Computed values

1. splitting of HCOOH* into HCO* and OH* on the (111) face of rhodium with preadsorbed fluorine at 9.9 × 10¹⁴ cm⁻², simulation cell of 1.01 nm² in the surface plane: rev-vdW-DF2 (remark: this method missed its lab check on clean surfaces' barriers; the layer rearranges into a higher form than its reference, and a lower one may exist; the clean surface's value is doubtful) change in transition-state energy from the clean surface, with both energies relative to the gas 0.75 eV
2. the aqueous equilibrium [In(C2H4NO2)2(H2O)2]⁺ + C2H4NO2⁻ ⇌ [In(C2H4NO2)3] + 2 H2O, ligand, in any protonation state: glycinate: r²SCAN-D4/SMD//B3LYP-D4 with 12 explicit outer waters (remark: the same calculation in ωB97M-V/SMD missed its lab check; the method's mean absolute error on like measurements is 2.9 log units) log10 of the association constant at 25 °C 5.2